Calculated properties

r2SCAN on HSE06 geometries run on 4H-SiC (P63mc), B on C's site next to interstitial F, 4H polytype, charge -1, spin 1/2, on the quasi-cubic site of C, about Cs symmetry, nucleus: Si with 3 C at 1.87 to 1.90 Å and 1 B at 1.91 Å, 1.91 Å from the atom with the most spin (remark: this charge is never the stable one; the isotropic part lacks core polarization) finished: ²⁹Si isotropic hf coupling (Axx + Ayy + Azz)/3 = -13.1 MHz, silicon-29 dipolar hyperfine coupling constant (A∥ − A_iso)/2 = -7.45 MHz